With rVV10, we obtain for SnV2PtS8 (P2/m, monoclinic) a lowest zone-center optical phonon frequency (negative if imaginary) of -97.21 cm-1.
With GGA-PBEsol, we obtain for BiPTe (Pnma, orthorhombic) a lowest zone-center optical phonon frequency (negative if imaginary) of 19.83 cm-1.
Calculations on AsCl3 (P21/c) (at 8 GPa) with GLLB-SC yield a calculated Eg of 4.3 eV.
Calculations on Mg3N2 (P-3m1) (-1.5% biaxial strain in the (11-20) plane) with HSE yield a lattice strain perpendicular to the (11-20) planes of 1.070 %.
With r²SCAN, we obtain for Cr10W (C2/m, monoclinic) a minimum first-shell coordination distance d_min of W of 2.526 Å and a longest W–neighbour distance in the first coordination sphere of 2.915 Å.
Calculations on AlZnBa2 (Imm2, orthorhombic) (-2.25% biaxial strain in the (100) plane) with r²SCAN (remark: doubtful: the k-mesh, or the interpolation on it, may be too coarse) yield a density of states within about 0.2 eV of the Fermi energy of 0.789 states/eV per atom, an average band velocity magnitude at EF of 3.763 10⁵ m/s and an elastic strain energy of 6.995 meV per atom.
Calculations on Al3Y2 (Cmcm, orthorhombic) with GGA-PBEsol yield a heat of formation of -0.5 eV/atom.
With PET-OMat-S (machine-learned potential), we obtain for CuAgCo2 (P4mm, tetragonal) a lowest zone-center optical phonon frequency (negative if imaginary) of 95.75 cm-1.
Calculations on SnHf3Se7Te (P3m1, trigonal) (+1.6% biaxial strain in the (0001) plane) with HSE (remark: doubtful: the average over energy may be far from the value at the Fermi level itself, and can even change the other way) yield a density of states within about 0.4 eV of the Fermi energy of 0.074 states/eV per atom.
Calculations on Cu3Cr (Pmmn, orthorhombic) (+2% biaxial strain in the (001) plane, other dimensions held) with GGA-PBEsol (remark: doubtful) yield an elastic strain energy of 8.759 meV per atom.
With SOGGA, we obtain for Sn2CuPd9 (P4/mmm, tetragonal) (remark: doubtful: it includes the strain energy of another functional's geometry) a heat of formation of -0.4 eV/atom.
Calculations on TiCrIr6 (P-6m2) with TPSS (remark: doubtful: it includes the strain energy of another functional's geometry) yield a heat of formation of -0.5 eV/atom.
With HSE, we obtain for GeSi7C2 (Imm2, orthorhombic) (+0.75% shear strain between [010] and [001]) a density of states within about 0.2 eV of the Fermi energy of 0.043 states/eV per atom, an elastic strain energy of 0.307 meV per atom and a stress in shear of 0.836 GPa.
With HSE, we obtain for Sn2CdO2I2 (C2/m, monoclinic) a calculated Eg of 2.3 eV.
With r²SCAN, we obtain for Au2Rh2Pb4CN (I4/mmm, tetragonal) a heat of formation of 0.4 eV/atom.
With MS1, we obtain for TaRb3Te4 (I-43m, cubic) (+1.2% biaxial strain in the (001) plane) a mean atomic volume of 46 Å³/atom.